r2SCAN+rVV10 run on C8H10N4O4S (P-1) finished: energy spacing of the two uppermost valence bands = 0.24 eV
r2SCAN+rVV10 run on Na2CuMgBr5 (Cmc2_1) finished: energy spacing of the two uppermost valence bands = 0.00 eV
r2SCAN+rVV10 run on defect chalcopyrite HgGa2Se4 (I-4) finished: energy spacing of the two uppermost valence bands = 0.00 eV
r2SCAN+rVV10 run on CsK4AgP2 (P6_3/mmc) finished: energy spacing of the two uppermost valence bands = 0.00 eV
r2SCAN+rVV10 run on C14H20Se4 (P2_1/c) finished: energy spacing of the two uppermost valence bands = 0.00 eV
DFT-r2SCAN run on K2SrPbO4 (P2/m) finished: energy spacing of the two uppermost valence bands = 0.00 eV
DFT-r2SCAN run on Lu2Mo4O15 (P2_1/c) finished: energy spacing of the two uppermost valence bands = 0.00 eV
DFT-r2SCAN run on Na4Sc3AlO8 (R-3m) finished: energy spacing of the two uppermost valence bands = 0.00 eV
r2SCAN+rVV10 run on Pd3P2Se6S2 (P-3m1) finished: energy spacing of the two uppermost valence bands = 0.00 eV
r2SCAN+rVV10 run on TlAg3ZrTe4 (P-43m) finished: energy spacing of the two uppermost valence bands = 0.00 eV
DFT-r2SCAN run on La2ZnSnS5 (Cmc2_1) finished: energy spacing of the two uppermost valence bands = 0.24 eV
r2SCAN+rVV10 run on C13H10Cl2N2PdS (P-1) finished: energy spacing of the two uppermost valence bands = 0.01 eV
r2SCAN+rVV10 run on Cd5Te4S (R3m) finished: energy spacing of the two uppermost valence bands = 0.00 eV
DFT-r2SCAN run on YBi2O4Cl (P4/mmm) finished: energy spacing of the two uppermost valence bands = 0.61 eV
r2SCAN+rVV10 run on C16H11ClOSe (P-1) finished: energy spacing of the two uppermost valence bands = 0.04 eV
DFT-r2SCAN run on Li2PbHgF8 (C2/m) finished: energy spacing of the two uppermost valence bands = 0.98 eV